Q: What does HISS give for orthorhombic HfNb2Ni6Ga3 in Immm (remark: doubtful: the cell and its end members may not have kept one structure)?
A: The ΔE_mix vs. Fm-3m NbNi2Ga and Fm-3m HfNi2Ga is -2.973 meV atom⁻¹.